Within r2SCAN+SOC, K3LaGe2O7 (P63/mmc) is found to have a r2SCAN gap with SOC of 3.87 eV.
Within r2SCAN+SOC, calcium aluminum nitride (Ca₃Al₃N₅) (P-1, No. 2) is found to have a r2SCAN gap with SOC of 3.18 eV.
Within r2SCAN+SOC, HgBr₂·H₂O (Cmc2₁, No. 36) is found to have a r2SCAN gap with SOC of 2.39 eV.
cadmium beryllium telluride (CdBeTe₂) (Pmc2₁, No. 26) was studied in r2SCAN+SOC, where its r2SCAN gap with SOC equals 1.73 eV.
sodium gold phosphide (NaAuP₂) (C2/c, No. 15) was studied in r2SCAN+SOC, where its r2SCAN gap with SOC equals 0.33 eV.
C₁₄H₁₅NO₃S (P2₁, No. 4) was studied in r2SCAN+SOC, where its r2SCAN gap with SOC equals 3.18 eV.
Within r2SCAN+SOC, GaSnBrCl₂ (P2₁/m, No. 11) is found to have a r2SCAN gap with SOC of 3.00 eV.
ClO₂F (Cc, No. 9) was studied in r2SCAN+SOC, where its r2SCAN gap with SOC equals 4.02 eV.
C₂₄H₂₇N₃O₈SZn (P1, No. 1) was studied in r2SCAN+SOC, where its r2SCAN gap with SOC equals 2.73 eV.
Within r2SCAN+SOC, BaH2S8 (P-1) is found to have a r2SCAN gap with SOC of 2.19 eV.
thallium yttrium actinium sulfide (Tl₂YAcS₄) (P2/m, No. 10) was studied in r2SCAN+SOC, where its r2SCAN gap with SOC equals 1.77 eV.
Within r2SCAN+SOC, potassium platinum aluminum oxide (KPt₃AlO₈) (Cm, No. 8) is found to have a r2SCAN gap with SOC of 1.65 eV.